Simulation summary

monoclinic Mo8P5 [#6], V_Mo (q = 0) defect (site 3 of 8), 26 atoms per supercell | DFT-PBEsol | density of electronic states g(E) within roughly 0.4 eV on either side of the Fermi level 0.613 states/eV per atom
Sn5Te7 [P-3m1], Bi substituting for Sn (site 2 of 3), 1 in 15 | DFT-r2SCAN | density of electronic states g(E) within roughly 0.4 eV on either side of the Fermi level 0.468 states/eV per atom